Crystal & Symmetry & Functional & Magnetic moment per atom [μB/atom] \\
\hline
Zr2Fe2Co2GaAl & P-4m2 & DFT-r2SCAN & 0.00 \\
WVP2 & Pmc21 & DFT-r2SCAN & 0.00 \\
Gd2I5 & P21/m & r²SCAN+rVV10 & 2.14 \\
OsHg3F6 & C2/m & r²SCAN+rVV10 & 0.00 \\
Ca8IrBi2 & C2/m & DFT-r2SCAN & 0.12 \\
NpS2Br2 & C2/m & r²SCAN+rVV10 & 0.00 \\
SrRuTeO6 & P312 & DFT-r2SCAN & 0.00 \\
MnLa3S6 & Cmc21 & r²SCAN+rVV10 & 0.40 \\